{"formula": "amorphous In-Zn-O with In:Zn = 1:1", "case": "In atom (bonded to 5 O at 2.07 to 2.20 Å), defect-free, quenched sample 5", "xc": "LAK on r2SCAN geometries", "remark": "such values missed their lab check, which had only other elements; a learned potential made the glass", "quadrupole coupling C_Q of ¹¹⁵In [MHz]": -80}
{"formula": "β-Ga2O3(010), hydroxylated, terminal OH 5.8 nm⁻², bridging OH 5.8 nm⁻²", "case": "reaction O-GaEt2* + O3 → O-GaEt(OOOEt)* (oxidant's insertion; following O-H* + GaEt3 → O-GaEt2* + C2H6; the grafted Ga is bonded to one O and one OH of the surface), 1.37 nm² cell", "xc": "r2SCAN+rVV10", "zero-point correction to the reaction energy (from the separated reactants to the product) [eV]": 0.16}
{"formula": "B1 MgO", "case": "N_O-Ga_Mg complex, charge +1, spin 1/2, about C2v symmetry, nucleus: Mg with 5 O at 2.04 to 2.13 Å and 1 N at 2.17 Å, 2.17 Å from the atom with the most spin, mean of 4 alike", "xc": "hybrid DFT (HSE06)", "remark": "the sign means little, as η is near 1", "quadrupole coupling eQVzz/h of ²⁵Mg [MHz]": -1.14, "field-gradient asymmetry η": 0.95}
{"formula": "amorphous phase of In-Ga-Zn-O with 3:1:2 cation stoichiometry", "case": "O atom (bonded to 3 In; 3.93 Å from the defect) at interstitial H (charge -1; as H on metal; nearest metals Zn at 1.7 Å, In at 1.9 Å, In at 2.2 Å, In at 2.8 Å and In at 3.2 Å)", "xc": "HSE06 on r2SCAN geometries", "remark": "such values missed their lab check; a learned potential made the glass; usually not the lowest form at this charge", "quadrupole coupling C_Q of ¹⁷O [MHz]": 4.64}
{"formula": "vacant tungsten site in free-standing monolayer WS2 (2H polytype) with both in-plane lattice constants expanded by 2%", "xc": "dielectric-dependent range-separated hybrid r2SCAN", "remark": "a charge is only barely stable; such values missed their lab check", "transition level above valence band (-1/-2) [eV]": 2.31, "transition level below conduction band (-1/-2) [eV]": 0.11, "transition level relative to the vacuum level (-1/-2) [eV]": -4.01}
{"formula": "reaction Ir(C2H4)2(acac)* → Ir(CH3C(O)CC(CH3)O)(C2H4)2* + H* on Ir(111) precovered with 7.4 O per nm²", "case": "1.61 nm² cell, acac: acetylacetonate", "xc": "harmonic transition-state theory on optB88-vdW//rev-vdW-DF2", "remark": "the same calculation in rev-vdW-DF2 missed its lab check on clean surfaces' barriers; may be too fast, as any rise to the separated fragments isn't counted", "log10 of the forward rate constant in s⁻¹ (200 °C)": 0.1, "log10 of the forward rate constant in s⁻¹ (300 °C)": 2.6, "log10 of the forward rate constant in s⁻¹ (400 °C)": 4.3, "log10 of the reaction probability per collision from the gas (300 °C, if the layer doesn't block it)": -4.6}
{"formula": "cubic diamond (C)", "case": "Vac_C-Be_C complex, charge -1, spin 1/2, about Cs symmetry, nucleus: C with 3 C at 1.51 to 1.53 Å and 1 Be at 1.74 Å, 4.02 Å from the atom with the most spin", "xc": "hybrid DFT (HSE06)", "isotropic ¹³C hyperfine coupling a [MHz]": 39.5, "axial ¹³C hyperfine coupling b (A∥ = a + 2b) [MHz]": 7.56, "net spin on the atom (in its Voronoi cell) [electrons]": 0.061, "net s spin on the atom (in its PAW sphere) [electrons]": 0.007, "net p spin on the atom (in its PAW sphere) [electrons]": 0.041}
{"formula": "aqueous oxidation of the Si-H bond of SiH3-H by peracetic acid with HF", "case": "3 further explicit waters, etchant at 1 mol/L, its parts already together, one-step oxidation", "xc": "ωB97M-V/SMD//B3LYP-D4", "remark": "this method missed its lab check", "electronic energy of the reactant complex relative to the separated reactants [kJ/mol]": -12.6, "electronic energy of the transition state relative to the separated reactants (Si-O forms, H-O forms, Si-H breaks, O-O breaks and 4 H transfers) [kJ/mol]": 100.0, "electronic energy of the product complex relative to the separated reactants [kJ/mol]": -453.0}